Relaxed structures from a DFT study of these cases:
- H2 adsorbed on amorphous WO3 with 4.1 OH per nm² (a model of tungsten's native oxide), carrying the product of O-H* + MoOF4 → O-MoOF3* + HF
- the reaction MoOF3* + H2 → MoHOF2* + HF on amorphous WO3 with 4.1 OH per nm² (a model of tungsten's native oxide), carrying the product of O-H* + MoOF4 → O-MoOF3* + HF
- the reaction MoOF3* + H2 → MoHF3(OH)* on amorphous WO3 with 4.1 OH per nm² (a model of tungsten's native oxide), carrying the product of O-H* + MoOF4 → O-MoOF3* + HF

They can include metastable forms and reference structures, such as a clean host or a free molecule. Learned potentials proposed many of the starting structures, and made any amorphous part.

A slab (F3H7MoO76W24), relaxed in r2SCAN+rVV10 with the first 41 atoms held:
111
Lattice="13 0 0 -6.5 11.2583 0 0 0 27.5" pbc="T T F"
O 9.265 6.312 6
O 4.03 7.802 6.834
O 5.082 1.396 6.901
O 6.802 7.093 6.996
W 8.525 6.497 7.505
O 9.619 2.319 7.848
W 5.19 7.299 7.954
O -4.59 11.031 8.09
O 8.461 4.839 8.161
O -3.351 7.589 8.39
W 5.209 1.922 8.495
O -0.436 8.037 8.542
O 4.078 3.421 8.591
O 6.772 2.964 8.651
O 0 2.267 8.779
O 4.562 5.848 8.786
O 1.914 5.646 9.039
W 8.707 3.062 9.056
O 5.324 8.605 9.173
O 6.236 0.538 9.312
O -2.498 9.728 9.434
O 3.776 1.086 9.534
O 7.17 6.813 9.628
W -1.751 8.041 9.59
W 3.144 4.679 9.686
W -3.952 10.958 9.659
O -5.116 9.355 10.006
O -2.032 6.262 10.066
O 8.383 1.628 10.191
O 9.856 3.882 10.182
O 2.038 3.284 10.321
W 0.402 2.379 10.408
O 1.269 0.734 10.642
O -0.513 4.042 10.75
W 6.707 8.163 10.662
W 7.045 0.512 11.014
O 11.819 1.503 11.228
O 2.555 7.682 11.188
O 1.342 10.29 11.179
O 3.686 5.254 11.292
O -0.996 8.367 11.286
O 5.659 9.855 11.294
W -1.922 4.95 11.451
O 5.264 7.307 11.631
O 5.385 0.182 11.749
O -3.493 10.398 11.776
O 9.241 5.733 12.023
O 7.738 7.879 12.196
W 5.093 11.235 12.218
O -1.004 6.111 12.45
W 3.577 7.034 12.369
O 7.267 1.671 12.513
O 3.253 1.701 12.566
O 3.429 10.923 12.748
O 0.596 2.726 12.833
O 10.644 3.734 12.772
W 3.876 0.166 12.938
W -0.749 8.183 13.22
O -2.71 7.723 13.344
O 1.046 8.838 13.284
W 8.761 6.809 13.365
O 2.321 6.047 13.511
O 3.61 8.447 13.563
O 6.115 11.172 13.635
O -1.38 9.734 13.69
O 7.243 5.909 14.04
O 4.631 5.836 14.067
O 5.301 0.976 14.214
W 6.805 1.93 14.318
O 6.11 3.525 14.333
W 2.353 9.803 14.29
O 7.938 0.052 14.436
O 8.66 2.895 14.369
O 2.619 3.514 14.436
W 0.722 3.18 14.512
O -3.743 10.956 14.497
O 10.999 1.772 14.63
O 9.686 5.452 14.602
W 10.196 3.72 14.683
O -0.814 4.116 14.742
O -0.507 7.348 14.783
O 8.25 8.212 14.84
W 3.063 5.226 15.055
O 3.937 10.462 15.311
W 6.074 5.503 15.437
O 0.473 1.71 15.466
W -4.664 9.829 15.595
W 11.731 0.459 15.652
H -0.192 7.173 15.779
O 1.822 9.015 15.805
O 1.305 4.684 15.91
O 4.438 4.62 16.12
O 6.683 10.449 16.09
O 7.073 1.84 16.217
O 2.844 6.697 16.193
O 6.006 6.988 16.25
H 0.738 5.364 16.339
O 10.257 3.534 16.528
O 7.154 4.563 16.61
H 7.475 1.084 16.656
H 7.255 3.588 16.653
F 0.346 6.905 16.933
O -3.751 9.661 17.011
H 10.63 2.807 17.063
O 11.322 1.044 17.205
H -3.483 6.325 17.267
H -3.287 7.026 17.422
Mo 2.198 7.937 17.461
O 3.609 8.746 17.806
F 0.979 9.059 18.272
F 2.188 6.703 18.82

A slab (F3H7MoO76W24), relaxed in r2SCAN+rVV10 with the first 41 atoms held:
111
Lattice="13 0 0 -6.5 11.2583 0 0 0 27.5" pbc="T T F"
O 9.265 6.312 6
O 4.03 7.802 6.834
O 5.082 1.396 6.901
O 6.802 7.093 6.996
W 8.525 6.497 7.505
O 9.619 2.319 7.848
W 5.19 7.299 7.954
O -4.59 11.031 8.09
O 8.461 4.839 8.161
O -3.351 7.589 8.39
W 5.209 1.922 8.495
O -0.436 8.037 8.542
O 4.078 3.421 8.591
O 6.772 2.964 8.651
O 0 2.267 8.779
O 4.562 5.848 8.786
O 1.914 5.646 9.039
W 8.707 3.062 9.056
O 5.324 8.605 9.173
O 6.236 0.538 9.312
O -2.498 9.728 9.434
O 3.776 1.086 9.534
O 7.17 6.813 9.628
W -1.751 8.041 9.59
W 3.144 4.679 9.686
W -3.952 10.958 9.659
O -5.116 9.355 10.006
O -2.032 6.262 10.066
O 8.383 1.628 10.191
O 9.856 3.882 10.182
O 2.038 3.284 10.321
W 0.402 2.379 10.408
O 1.269 0.734 10.642
O -0.513 4.042 10.75
W 6.707 8.163 10.662
W 7.045 0.512 11.014
O 11.819 1.503 11.228
O 2.555 7.682 11.188
O 1.342 10.29 11.179
O 3.686 5.254 11.292
O -0.996 8.367 11.286
O 5.681 9.852 11.31
W -1.929 4.941 11.458
O 5.276 7.307 11.641
O 5.38 0.191 11.742
O -3.495 10.421 11.776
O 9.241 5.729 12.033
O 7.754 7.892 12.191
W 5.119 11.239 12.227
O -0.998 6.111 12.44
W 3.569 7.021 12.366
O 7.249 1.689 12.496
O 3.254 1.718 12.619
O 10.642 3.742 12.784
O 3.462 10.933 12.754
W 3.882 0.174 12.949
O 0.65 2.847 12.879
W -0.716 8.179 13.184
O 2.366 6.007 13.443
W 8.742 6.81 13.364
O -2.709 7.695 13.401
O 1.008 8.699 13.409
O 3.577 8.459 13.567
O -1.385 9.715 13.651
O 6.133 11.212 13.655
O 7.25 5.895 14.046
O 4.655 5.901 14.112
O 5.319 0.947 14.215
W 6.805 1.936 14.307
O 8.637 2.901 14.327
O 6.081 3.513 14.343
O 7.954 0.009 14.375
W 2.465 9.822 14.39
O -3.726 10.946 14.512
W 0.743 3.264 14.561
O 9.695 5.468 14.647
O 10.96 1.768 14.668
W 10.167 3.724 14.71
O 2.595 3.506 14.774
O -0.904 4.069 14.812
O -0.606 7.194 14.826
O 8.22 8.222 14.832
W 3.092 5.368 15.13
H -1.415 6.715 15.059
O 3.98 10.481 15.304
O 0.433 1.776 15.518
O 1.111 5.067 15.527
W 6.09 5.499 15.487
H 0.484 5.82 15.465
W -4.653 9.823 15.606
W 11.795 0.532 15.685
O 1.866 9.11 15.921
O 6.71 10.485 16.116
O 7.114 1.803 16.194
O 4.474 4.68 16.186
O 2.863 6.76 16.177
O 6.109 6.986 16.297
H 7.504 1.033 16.62
O 10.132 3.501 16.553
H 7.318 3.567 16.645
O 7.209 4.539 16.606
O -3.729 9.619 17.01
H 10.521 2.792 17.097
O 11.323 1.053 17.241
F 0.593 7.276 17.398
F 3.912 8.811 17.51
Mo 2.175 8.201 17.676
O 1.562 9.446 18.595
F 2.705 6.986 18.94
H 7.58 8.265 22.332
H 7.073 8.804 22.289

A slab (F3H7MoO76W24), relaxed in r2SCAN+rVV10 with the first 41 atoms held:
111
Lattice="13 0 0 -6.5 11.2583 0 0 0 27.5" pbc="T T F"
O 9.265 6.312 6
O 4.03 7.802 6.834
O 5.082 1.396 6.901
O 6.802 7.093 6.996
W 8.525 6.497 7.505
O 9.619 2.319 7.848
W 5.19 7.299 7.954
O -4.59 11.031 8.09
O 8.461 4.839 8.161
O -3.351 7.589 8.39
W 5.209 1.922 8.495
O -0.436 8.037 8.542
O 4.078 3.421 8.591
O 6.772 2.964 8.651
O 0 2.267 8.779
O 4.562 5.848 8.786
O 1.914 5.646 9.039
W 8.707 3.062 9.056
O 5.324 8.605 9.173
O 6.236 0.538 9.312
O -2.498 9.728 9.434
O 3.776 1.086 9.534
O 7.17 6.813 9.628
W -1.751 8.041 9.59
W 3.144 4.679 9.686
W -3.952 10.958 9.659
O -5.116 9.355 10.006
O -2.032 6.262 10.066
O 8.383 1.628 10.191
O 9.856 3.882 10.182
O 2.038 3.284 10.321
W 0.402 2.379 10.408
O 1.269 0.734 10.642
O -0.513 4.042 10.75
W 6.707 8.163 10.662
W 7.045 0.512 11.014
O 11.819 1.503 11.228
O 2.555 7.682 11.188
O 1.342 10.29 11.179
O 3.686 5.254 11.292
O -0.996 8.367 11.286
O 5.682 9.851 11.311
W -1.929 4.94 11.458
O 5.276 7.306 11.641
O 5.379 0.191 11.742
O -3.496 10.422 11.776
O 9.241 5.729 12.033
O 7.754 7.892 12.191
W 5.12 11.239 12.228
O -0.997 6.11 12.439
W 3.569 7.021 12.366
O 7.248 1.687 12.497
O 3.254 1.719 12.62
O 10.642 3.742 12.785
O 3.463 10.933 12.755
W 3.882 0.175 12.949
O 0.651 2.848 12.879
W -0.716 8.18 13.184
O 2.366 6.008 13.445
W 8.742 6.81 13.363
O -2.709 7.695 13.4
O 1.008 8.699 13.41
O 3.577 8.459 13.567
O -1.385 9.715 13.651
O 6.133 11.213 13.655
O 7.249 5.896 14.043
O 4.653 5.904 14.114
O 5.318 0.947 14.216
W 6.805 1.938 14.308
O 8.636 2.902 14.327
O 6.08 3.514 14.344
O 7.955 0.009 14.377
W 2.466 9.821 14.393
O -3.725 10.947 14.512
W 0.743 3.264 14.562
O 9.694 5.469 14.647
O 10.958 1.766 14.671
W 10.166 3.724 14.71
O 2.596 3.507 14.78
O -0.905 4.066 14.813
O -0.607 7.193 14.824
O 8.223 8.222 14.832
W 3.09 5.369 15.133
H -1.419 6.718 15.06
O 3.982 10.478 15.308
O 0.433 1.775 15.519
O 1.107 5.069 15.524
W 6.089 5.504 15.486
H 0.48 5.821 15.457
W -4.651 9.823 15.606
W 11.795 0.531 15.686
O 1.865 9.107 15.921
O 6.712 10.484 16.116
O 7.113 1.805 16.195
O 4.475 4.686 16.188
O 2.854 6.756 16.185
O 6.112 6.994 16.29
H 7.497 1.033 16.622
O 10.13 3.502 16.553
H 7.317 3.573 16.648
O 7.209 4.546 16.604
O -3.728 9.619 17.01
H 10.52 2.795 17.099
O 11.325 1.051 17.243
F 0.565 7.285 17.38
F 3.895 8.788 17.535
Mo 2.15 8.197 17.68
O 1.539 9.452 18.586
H 5.698 6.387 18.899
F 2.64 6.977 18.955
H 5.312 5.91 19.317

A slab (F3H5MoO76W24), relaxed in r2SCAN+rVV10 with the first 41 atoms held:
109
Lattice="13 0 0 -6.5 11.2583 0 0 0 27.5" pbc="T T F"
O 9.265 6.312 6
O 4.03 7.802 6.834
O 5.082 1.396 6.901
O 6.802 7.093 6.996
W 8.525 6.497 7.505
O 9.619 2.319 7.848
W 5.19 7.299 7.954
O -4.59 11.031 8.09
O 8.461 4.839 8.161
O -3.351 7.589 8.39
W 5.209 1.922 8.495
O -0.436 8.037 8.542
O 4.078 3.421 8.591
O 6.772 2.964 8.651
O 0 2.267 8.779
O 4.562 5.848 8.786
O 1.914 5.646 9.039
W 8.707 3.062 9.056
O 5.324 8.605 9.173
O 6.236 0.538 9.312
O -2.498 9.728 9.434
O 3.776 1.086 9.534
O 7.17 6.813 9.628
W -1.751 8.041 9.59
W 3.144 4.679 9.686
W -3.952 10.958 9.659
O -5.116 9.355 10.006
O -2.032 6.262 10.066
O 8.383 1.628 10.191
O 9.856 3.882 10.182
O 2.038 3.284 10.321
W 0.402 2.379 10.408
O 1.269 0.734 10.642
O -0.513 4.042 10.75
W 6.707 8.163 10.662
W 7.045 0.512 11.014
O 11.819 1.503 11.228
O 2.555 7.682 11.188
O 1.342 10.29 11.179
O 3.686 5.254 11.292
O -0.996 8.367 11.286
O 5.674 9.848 11.31
W -1.927 4.942 11.452
O 5.264 7.307 11.632
O 5.388 0.174 11.753
O -3.487 10.394 11.779
O 9.24 5.723 12.021
O 7.74 7.881 12.193
W 5.108 11.239 12.224
O -0.995 6.11 12.43
W 3.575 7.037 12.374
O 7.272 1.666 12.514
O 3.248 1.692 12.58
O 3.448 10.949 12.745
O 10.654 3.739 12.784
W 3.879 0.161 12.946
O 0.576 2.769 12.875
W -0.71 8.197 13.175
O -2.707 7.724 13.318
O 1.037 8.801 13.304
W 8.771 6.817 13.354
O 2.331 6.056 13.511
O 3.604 8.461 13.565
O -1.371 9.712 13.718
O 6.123 11.204 13.653
O 7.261 5.901 14.038
O 4.649 5.846 14.063
O 5.305 0.965 14.215
W 6.809 1.919 14.319
O 6.117 3.513 14.326
O 7.937 0.034 14.438
O 8.663 2.904 14.373
W 2.387 9.8 14.358
W 0.722 3.242 14.544
O 2.605 3.533 14.466
O -3.73 10.954 14.51
O 9.704 5.47 14.612
O 11.024 1.816 14.651
W 10.192 3.731 14.697
O -0.545 7.205 14.731
O -0.814 4.221 14.76
H -0.763 6.26 14.813
O 8.252 8.218 14.835
W 3.082 5.262 15.079
O 3.95 10.498 15.312
W 6.088 5.499 15.43
O 0.469 1.775 15.508
W -4.655 9.828 15.603
W 11.761 0.496 15.664
O 1.835 9.012 15.83
O 1.314 4.787 15.906
O 4.455 4.608 16.114
O 6.699 10.483 16.1
O 7.082 1.828 16.215
O 2.939 6.734 16.194
O 6.027 6.983 16.246
H 0.827 5.512 16.405
O 10.252 3.547 16.539
O 7.166 4.556 16.603
H 7.443 1.055 16.661
H 7.262 3.582 16.657
O -3.745 9.647 17.017
H 10.619 2.821 17.08
O 11.332 1.063 17.218
F 0.597 6.815 17.19
Mo 2.261 7.901 17.55
O 3.662 8.801 17.725
F 1.086 9.077 18.339
F 2.524 6.765 18.959

A slab (F2H6MoO76W24), relaxed in r2SCAN+rVV10 with the first 41 atoms held:
109
Lattice="13 0 0 -6.5 11.2583 0 0 0 27.5" pbc="T T F"
O 9.265 6.312 6
O 4.03 7.802 6.834
O 5.082 1.396 6.901
O 6.802 7.093 6.996
W 8.525 6.497 7.505
O 9.619 2.319 7.848
W 5.19 7.299 7.954
O -4.59 11.031 8.09
O 8.461 4.839 8.161
O -3.351 7.589 8.39
W 5.209 1.922 8.495
O -0.436 8.037 8.542
O 4.078 3.421 8.591
O 6.772 2.964 8.651
O 0 2.267 8.779
O 4.562 5.848 8.786
O 1.914 5.646 9.039
W 8.707 3.062 9.056
O 5.324 8.605 9.173
O 6.236 0.538 9.312
O -2.498 9.728 9.434
O 3.776 1.086 9.534
O 7.17 6.813 9.628
W -1.751 8.041 9.59
W 3.144 4.679 9.686
W -3.952 10.958 9.659
O -5.116 9.355 10.006
O -2.032 6.262 10.066
O 8.383 1.628 10.191
O 9.856 3.882 10.182
O 2.038 3.284 10.321
W 0.402 2.379 10.408
O 1.269 0.734 10.642
O -0.513 4.042 10.75
W 6.707 8.163 10.662
W 7.045 0.512 11.014
O 11.819 1.503 11.228
O 2.555 7.682 11.188
O 1.342 10.29 11.179
O 3.686 5.254 11.292
O -0.996 8.367 11.286
O 5.671 9.847 11.301
W -1.93 4.94 11.445
O 5.268 7.305 11.631
O 5.39 0.163 11.756
O -3.488 10.393 11.78
O 9.235 5.72 12.022
O 7.743 7.878 12.195
W 5.118 11.238 12.222
O -0.999 6.107 12.429
W 3.573 7.037 12.372
O 7.259 1.673 12.515
O 3.256 1.688 12.59
O 3.457 10.955 12.747
O 0.596 2.732 12.818
O 10.643 3.729 12.767
W 3.884 0.152 12.948
W -0.701 8.186 13.179
O -2.706 7.705 13.338
O 1.028 8.788 13.341
W 8.766 6.809 13.358
O 2.312 6.044 13.466
O 3.603 8.462 13.56
O 6.146 11.195 13.64
O -1.374 9.696 13.721
O 4.621 5.873 14.076
O 7.25 5.904 14.059
O 5.306 0.954 14.224
W 6.801 1.922 14.327
O 8.666 2.89 14.378
O 6.099 3.514 14.358
W 2.414 9.817 14.37
O 7.943 0.043 14.45
W 0.731 3.21 14.49
O 2.584 3.561 14.456
O -3.72 10.944 14.514
O 11.057 1.826 14.627
O 9.706 5.452 14.607
W 10.199 3.711 14.68
O -0.792 4.212 14.706
H -0.825 6.227 14.706
O -0.532 7.155 14.741
O 8.253 8.213 14.84
W 3.037 5.316 15.079
O 3.998 10.522 15.286
W 6.058 5.532 15.445
O 0.508 1.748 15.472
W -4.641 9.82 15.61
W 11.798 0.507 15.654
O 1.276 4.706 15.942
O 1.952 9.061 15.869
O 4.401 4.698 16.142
O 2.705 6.782 16.091
O 6.718 10.48 16.11
O 7.082 1.842 16.224
O 6.01 7.029 16.241
H 0.641 5.346 16.286
O 10.296 3.549 16.525
O 7.113 4.58 16.628
H 7.524 1.101 16.651
H 7.207 3.604 16.675
O -3.726 9.631 17.02
H 10.648 2.806 17.055
O 11.362 1.093 17.199
H 0.834 8.09 17.478
Mo 2.517 7.975 17.668
O 3.401 9.38 17.868
F 3.491 6.579 18.414
F 1.756 7.999 19.372

A slab (F2H6MoO76W24), relaxed in r2SCAN+rVV10 with the first 41 atoms held:
109
Lattice="13 0 0 -6.5 11.2583 0 0 0 27.5" pbc="T T F"
O 9.265 6.312 6
O 4.03 7.802 6.834
O 5.082 1.396 6.901
O 6.802 7.093 6.996
W 8.525 6.497 7.505
O 9.619 2.319 7.848
W 5.19 7.299 7.954
O -4.59 11.031 8.09
O 8.461 4.839 8.161
O -3.351 7.589 8.39
W 5.209 1.922 8.495
O -0.436 8.037 8.542
O 4.078 3.421 8.591
O 6.772 2.964 8.651
O 0 2.267 8.779
O 4.562 5.848 8.786
O 1.914 5.646 9.039
W 8.707 3.062 9.056
O 5.324 8.605 9.173
O 6.236 0.538 9.312
O -2.498 9.728 9.434
O 3.776 1.086 9.534
O 7.17 6.813 9.628
W -1.751 8.041 9.59
W 3.144 4.679 9.686
W -3.952 10.958 9.659
O -5.116 9.355 10.006
O -2.032 6.262 10.066
O 8.383 1.628 10.191
O 9.856 3.882 10.182
O 2.038 3.284 10.321
W 0.402 2.379 10.408
O 1.269 0.734 10.642
O -0.513 4.042 10.75
W 6.707 8.163 10.662
W 7.045 0.512 11.014
O 11.819 1.503 11.228
O 2.555 7.682 11.188
O 1.342 10.29 11.179
O 3.686 5.254 11.292
O -0.996 8.367 11.286
O 5.674 9.852 11.291
W -1.929 4.94 11.443
O 5.264 7.317 11.64
O 5.396 0.156 11.761
O -3.484 10.392 11.781
O 9.235 5.716 12.022
O 7.746 7.881 12.193
W 5.121 11.237 12.217
O -0.997 6.108 12.423
W 3.565 7.035 12.381
O 7.251 1.703 12.493
O 3.259 1.686 12.581
O 3.457 10.953 12.737
O 0.586 2.708 12.805
O 10.648 3.73 12.767
W 3.885 0.154 12.95
W -0.707 8.186 13.177
O -2.704 7.707 13.329
O 1.026 8.8 13.343
W 8.765 6.809 13.355
O 2.305 6.075 13.491
O 3.588 8.479 13.563
O 6.147 11.185 13.637
O -1.376 9.694 13.733
O 4.618 5.901 14.092
O 7.255 5.91 14.057
O 5.313 0.965 14.212
W 6.805 1.94 14.306
O 6.106 3.53 14.331
W 2.412 9.839 14.349
O 7.959 0.073 14.389
O 8.679 2.9 14.384
O 2.568 3.577 14.407
W 0.742 3.197 14.474
O -3.719 10.951 14.516
O 11.076 1.837 14.622
O 9.717 5.459 14.609
W 10.214 3.724 14.679
O -0.767 4.228 14.694
H -0.746 6.194 14.688
O -0.528 7.145 14.727
O -4.738 8.217 14.839
W 3.027 5.337 15.113
O 3.988 10.544 15.276
W 6.053 5.529 15.442
O 0.524 1.732 15.465
W 11.808 0.512 15.645
W -4.641 9.822 15.609
O 1.872 9.162 15.879
O 1.308 4.634 15.992
O 4.413 4.671 16.134
O 6.712 10.47 16.106
O 7.078 1.832 16.204
O 2.703 6.73 16.158
O 6.041 7.011 16.262
H 0.691 5.24 16.42
O 10.326 3.559 16.526
H 7.482 1.071 16.633
O 7.116 4.563 16.616
H 7.204 3.588 16.655
H 0.613 7.709 16.804
H 10.671 2.803 17.042
O -3.729 9.635 17.023
O 11.37 1.087 17.197
F 3.735 8.804 17.48
Mo 2.028 8.1 17.652
O 1.211 9.24 18.554
F 1.973 6.622 18.732

A slab (F3H7MoO76W24), relaxed in r2SCAN+rVV10 with the first 41 atoms held:
111
Lattice="13 0 0 -6.5 11.2583 0 0 0 27.5" pbc="T T F"
O 9.265 6.312 6
O 4.03 7.802 6.834
O 5.082 1.396 6.901
O 6.802 7.093 6.996
W 8.525 6.497 7.505
O 9.619 2.319 7.848
W 5.19 7.299 7.954
O -4.59 11.031 8.09
O 8.461 4.839 8.161
O -3.351 7.589 8.39
W 5.209 1.922 8.495
O -0.436 8.037 8.542
O 4.078 3.421 8.591
O 6.772 2.964 8.651
O 0 2.267 8.779
O 4.562 5.848 8.786
O 1.914 5.646 9.039
W 8.707 3.062 9.056
O 5.324 8.605 9.173
O 6.236 0.538 9.312
O -2.498 9.728 9.434
O 3.776 1.086 9.534
O 7.17 6.813 9.628
W -1.751 8.041 9.59
W 3.144 4.679 9.686
W -3.952 10.958 9.659
O -5.116 9.355 10.006
O -2.032 6.262 10.066
O 8.383 1.628 10.191
O 9.856 3.882 10.182
O 2.038 3.284 10.321
W 0.402 2.379 10.408
O 1.269 0.734 10.642
O -0.513 4.042 10.75
W 6.707 8.163 10.662
W 7.045 0.512 11.014
O 11.819 1.503 11.228
O 2.555 7.682 11.188
O 1.342 10.29 11.179
O 3.686 5.254 11.292
O -0.996 8.367 11.286
O 5.682 9.852 11.311
W -1.929 4.94 11.458
O 5.276 7.307 11.64
O 5.38 0.191 11.742
O -3.495 10.421 11.777
O 9.241 5.729 12.033
O 7.753 7.892 12.192
W 5.119 11.239 12.227
O -0.998 6.111 12.44
W 3.569 7.021 12.366
O 7.248 1.689 12.496
O 3.254 1.718 12.62
O 10.642 3.742 12.785
O 3.462 10.934 12.753
W 3.882 0.174 12.95
O 0.649 2.848 12.879
W -0.716 8.179 13.184
O 2.366 6.007 13.443
W 8.742 6.81 13.364
O -2.709 7.696 13.4
O 1.008 8.698 13.41
O 3.577 8.459 13.567
O -1.384 9.715 13.651
O 6.132 11.214 13.655
O 7.251 5.896 14.047
O 4.655 5.901 14.112
O 5.318 0.948 14.215
W 6.805 1.938 14.307
O 8.636 2.902 14.327
O 6.08 3.514 14.342
O 7.954 0.009 14.373
W 2.465 9.822 14.391
O -3.726 10.946 14.512
W 0.743 3.264 14.561
O 9.696 5.469 14.647
O 10.959 1.769 14.671
W 10.166 3.724 14.71
O 2.595 3.506 14.775
O -0.904 4.069 14.813
O -0.608 7.194 14.826
O 8.221 8.223 14.833
W 3.092 5.369 15.13
H -1.416 6.711 15.055
O 3.98 10.481 15.304
O 0.433 1.776 15.519
O 1.111 5.068 15.528
W 6.089 5.5 15.487
H 0.484 5.82 15.466
W -4.652 9.823 15.606
W 11.795 0.532 15.685
O 1.865 9.112 15.922
O 6.71 10.485 16.116
O 7.113 1.803 16.194
O 4.473 4.682 16.186
O 2.862 6.761 16.176
O 6.109 6.987 16.296
H 7.49 1.027 16.621
O 10.131 3.503 16.554
H 7.318 3.568 16.647
O 7.208 4.541 16.607
O -3.729 9.62 17.011
H 10.519 2.795 17.099
O 11.323 1.051 17.242
F 0.593 7.279 17.4
F 3.913 8.811 17.507
Mo 2.176 8.202 17.676
O 1.566 9.447 18.597
F 2.709 6.986 18.938
H 7.817 7.809 22.124
H 7.19 8.108 22.382

A slab (F3H7MoO76W24), relaxed in r2SCAN+rVV10 with the first 41 atoms held:
111
Lattice="13 0 0 -6.5 11.2583 0 0 0 27.5" pbc="T T F"
O 9.265 6.312 6
O 4.03 7.802 6.834
O 5.082 1.396 6.901
O 6.802 7.093 6.996
W 8.525 6.497 7.505
O 9.619 2.319 7.848
W 5.19 7.299 7.954
O -4.59 11.031 8.09
O 8.461 4.839 8.161
O -3.351 7.589 8.39
W 5.209 1.922 8.495
O -0.436 8.037 8.542
O 4.078 3.421 8.591
O 6.772 2.964 8.651
O 0 2.267 8.779
O 4.562 5.848 8.786
O 1.914 5.646 9.039
W 8.707 3.062 9.056
O 5.324 8.605 9.173
O 6.236 0.538 9.312
O -2.498 9.728 9.434
O 3.776 1.086 9.534
O 7.17 6.813 9.628
W -1.751 8.041 9.59
W 3.144 4.679 9.686
W -3.952 10.958 9.659
O -5.116 9.355 10.006
O -2.032 6.262 10.066
O 8.383 1.628 10.191
O 9.856 3.882 10.182
O 2.038 3.284 10.321
W 0.402 2.379 10.408
O 1.269 0.734 10.642
O -0.513 4.042 10.75
W 6.707 8.163 10.662
W 7.045 0.512 11.014
O 11.819 1.503 11.228
O 2.555 7.682 11.188
O 1.342 10.29 11.179
O 3.686 5.254 11.292
O -0.996 8.367 11.286
O 5.681 9.851 11.311
W -1.929 4.941 11.459
O 5.276 7.307 11.641
O 5.379 0.191 11.742
O -3.495 10.42 11.776
O 9.242 5.73 12.034
O 7.753 7.893 12.193
W 5.118 11.239 12.226
O -0.998 6.111 12.439
W 3.57 7.021 12.366
O 7.247 1.689 12.497
O 3.252 1.718 12.617
O 10.642 3.742 12.785
O 3.461 10.934 12.754
W 3.881 0.175 12.948
O 0.649 2.848 12.879
W -0.716 8.18 13.184
O 2.365 6.007 13.442
W 8.743 6.811 13.364
O -2.708 7.696 13.399
O 1.008 8.699 13.411
O 3.576 8.459 13.568
O -1.385 9.716 13.651
O 6.131 11.215 13.654
O 7.25 5.898 14.049
O 4.655 5.902 14.111
O 5.317 0.95 14.215
W 6.805 1.939 14.308
O 8.637 2.902 14.328
O 6.082 3.516 14.345
O 7.954 0.01 14.376
W 2.465 9.823 14.392
O -3.726 10.946 14.511
W 0.743 3.264 14.561
O 9.696 5.469 14.647
O 10.959 1.769 14.673
W 10.167 3.725 14.71
O 2.595 3.506 14.775
O -0.904 4.069 14.812
O -0.607 7.194 14.826
O 8.228 8.22 14.839
W 3.091 5.369 15.129
H -1.416 6.714 15.058
O 3.981 10.48 15.304
O 0.433 1.776 15.519
O 1.11 5.068 15.526
W 6.088 5.504 15.488
H 0.483 5.821 15.462
W -4.647 9.823 15.609
W 11.797 0.531 15.686
O 1.864 9.112 15.923
O 6.713 10.484 16.11
O 7.111 1.805 16.195
O 4.473 4.684 16.186
O 2.86 6.761 16.175
O 6.102 6.993 16.294
H 7.49 1.03 16.623
O 10.132 3.505 16.555
H 7.317 3.574 16.648
O 7.207 4.546 16.609
O -3.72 9.628 17.012
H 10.52 2.797 17.1
O 11.327 1.049 17.243
F 0.588 7.277 17.399
F 3.91 8.807 17.509
Mo 2.17 8.2 17.675
H 6.411 8.685 18.557
O 1.562 9.444 18.598
F 2.705 6.982 18.935
H 6.986 8.959 18.941
